{"compound": "monoclinic CsRb2CeCl6", "space_group": "P2_1/c", "method": "r²SCAN+U", "theoretical band gap [eV]": 2.18}
{"compound": "orthorhombic Hf2Mn", "space_group": "Cmcm", "method": "r²SCAN", "theoretical band gap [eV]": 0.00}
{"compound": "monoclinic C7H4ONBr", "space_group": "P2_1", "method": "HSE06", "theoretical band gap [eV]": 3.50}
{"compound": "tetragonal FeRhIrPd", "space_group": "P4mm", "method": "HSE06", "theoretical band gap [eV]": 0.00}
{"compound": "hexagonal TbMn6Sn6", "space_group": "P6/mmm", "method": "r²SCAN", "remark": "4f levels left out", "theoretical band gap [eV]": 0.00}
{"compound": "hexagonal LaZr5", "space_group": "P-6m2", "method": "r²SCAN", "theoretical band gap [eV]": 0.00}
{"compound": "monoclinic Ba2ThPuS6", "space_group": "P2_1/c", "method": "HSE06", "theoretical band gap [eV]": 1.96}
{"compound": "L10 CrPt", "space_group": "P4/mmm", "method": "r²SCAN", "theoretical band gap [eV]": 0.00}
{"compound": "tetragonal MgFeRhO4", "space_group": "P4_122", "method": "HSE06", "theoretical band gap [eV]": 2.75}
{"compound": "tetragonal Y2Mo2O7", "space_group": "I4_1/a", "method": "GW (G₀W₀@HSE06)", "theoretical band gap [eV]": 1.26}
{"compound": "Rb3RhF6", "space_group": "C2/m", "method": "HSE06", "theoretical band gap [eV]": 4.70}
{"compound": "Pu3Au4Zn2", "space_group": "C2/m", "method": "r²SCAN", "theoretical band gap [eV]": 0.00}